Q: What does DFT-r2SCAN give for an O atom (bonded to 2 In and 2 Zn; 2.52 Å from the defect) at an O vacancy holding one H (charge +1; as H on metal; the missing O was bonded to 2 In, 1 Ga and 1 Zn; nearest metals Ga at 1.8 Å, Zn at 2.2 Å, In at 2.6 Å, In at 2.8 Å and Ga at 3.3 Å) in a-InGaZnO₄ model prepared by cooling at 270 K/ps (remark: such values missed their lab check; a learned potential made the glass)?
A: The ¹⁷O quadrupole coupling constant (C_Q) is 5.26 MHz and the asymmetry ηQ of the quadrupole coupling tensor is 0.74.

Q: What does LAK on r2SCAN geometries give for an O atom (bonded to 1 In, 1 Ga and 1 Zn at 1.84 to 2.14 Å) in a-InGaZnO (In:Ga:Zn = 2:1:3) (pristine, quenched model 1) (remark: such values missed their lab check; a learned potential made the glass)?
A: The ¹⁷O quadrupole coupling constant (C_Q) is 4.34 MHz.

Q: What does DFT-r2SCAN give for an O atom (bonded to 2 In and 1 Ga at 1.85 to 2.18 Å) in a-InGaZnO (In:Ga:Zn = 2:1:1) (pristine, quenched model 5) (remark: such values missed their lab check; a learned potential made the glass)?
A: The ¹⁷O quadrupole coupling constant (C_Q) is 3.64 MHz and the asymmetry ηQ of the quadrupole coupling tensor is 0.54.

Q: What does LAK on r2SCAN geometries give for an O atom (bonded to 3 In; to 3 In and 1 Zn without the defect; 3.21 Å from the defect) at interstitial H (charge +1; as a hydroxyl; nearest metals Zn at 2.5 Å, Zn at 2.7 Å, Ga at 2.8 Å, In at 2.8 Å and In at 2.9 Å) in a-InGaZnO (In:Ga:Zn = 2:2:1) (remark: such values missed their lab check; a learned potential made the glass)?
A: The ¹⁷O quadrupole coupling constant (C_Q) is 4.17 MHz.

Task: estimate the LAK on r2SCAN geometries result for an O atom (bonded to 3 In and 1 Zn; 3.06 Å from the defect) at an O vacancy (charge +2; the missing O was bonded to 2 In and 2 Zn; nearest metals Zn at 2.4 Å, In at 2.4 Å, In at 2.4 Å, Zn at 2.9 Å and Zn at 3.4 Å) in a-InGaZnO (In:Ga:Zn = 1:1:4) (remark: such values missed their lab check; a learned potential made the glass).
Answer: ¹⁷O quadrupole coupling constant (C_Q) -2.87 MHz

Q: What does DFT-r2SCAN give for an O atom (bonded to 2 In and 2 Zn; 3.45 Å from the defect) at an O vacancy holding two H (charge +2; as one H on metal and a hydroxyl; the missing O was bonded to 1 In, 1 Ga and 2 Zn; nearest metals In at 2.0 Å, Zn at 2.2 Å, Zn at 2.4 Å, Ga at 2.6 Å and Zn at 3.5 Å) in a-InGaZnO (In:Ga:Zn = 1:1:2) (remark: such values missed their lab check; a learned potential made the glass; includes a lasting rearrangement of the glass)?
A: The ¹⁷O quadrupole coupling constant (C_Q) is 4.09 MHz and the asymmetry ηQ of the quadrupole coupling tensor is 0.51.

Task: estimate the r2SCAN with semicore states result for an O atom (bonded to 1 In and 2 Ga at 1.96 to 2.22 Å) in a-InGaZnO (In:Ga:Zn = 4:2:3) (pristine, quenched model 1) (remark: such values missed their lab check; a learned potential made the glass; the sign means little, as η is near 1).
Answer: ¹⁷O quadrupole coupling constant (C_Q) 3.40 MHz

Task: estimate the HSE06 on r2SCAN geometries result for an O atom (bonded to 3 In and 1 Ga at 1.89 to 2.40 Å) in a-InGaZnO (In:Ga:Zn = 4:1:1) (pristine, quenched model 4) (remark: such values missed their lab check; a learned potential made the glass).
Answer: ¹⁷O quadrupole coupling constant (C_Q) -1.77 MHz

Q: What does LAK on r2SCAN geometries give for an O atom (bonded to 4 In at 2.08 to 2.29 Å) in amorphous In-Ga-Zn oxide (In:Ga:Zn = 10:1:1) (defect-free, quenched sample 1) (remark: such values missed their lab check; a learned potential made the glass)?
A: The ¹⁷O quadrupole coupling constant (C_Q) is -1.97 MHz.

Q: What does DFT-r2SCAN give for an O atom (neighbours In at 2.05 Å (which has 5 O), In at 2.09 Å (5 O), In at 2.17 Å (5 O); 2.78 Å from the defect) at an O vacancy (charge +2; the missing O was bonded to 4 In; nearest metals In at 2.1 Å, In at 2.2 Å, In at 2.9 Å, In at 3.0 Å and In at 3.9 Å) in In₂O₃ in the amorphous phase (remark: such values missed their lab check; a learned potential made the glass)?
A: The ¹⁷O quadrupole coupling constant (C_Q) is 3.44 MHz and the asymmetry ηQ of the quadrupole coupling tensor is 0.10.

Q: What does LAK on r2SCAN geometries give for an O atom (bonded to 1 In, 2 Ga and 1 Zn; 3.14 Å from the defect) at an O vacancy holding two H (charge +2; as one H on metal and a hydroxyl; the missing O was bonded to 2 In and 1 Zn; nearest metals In at 1.9 Å, Zn at 2.3 Å, In at 2.6 Å, Ga at 2.9 Å and Ga at 3.3 Å) in a-InGaZnO (In:Ga:Zn = 3:2:1) (remark: such values missed their lab check; a learned potential made the glass)?
A: The ¹⁷O quadrupole coupling constant (C_Q) is -2.48 MHz.

Task: estimate the LAK on r2SCAN geometries result for an O atom (bonded to 2 In, 1 Ga and 1 Zn at 1.95 to 2.32 Å) in a-InGaZnO (In:Ga:Zn = 5:1:3) (pristine, quenched model 1) (remark: such values missed their lab check; a learned potential made the glass).
Answer: ¹⁷O quadrupole coupling constant (C_Q) 1.28 MHz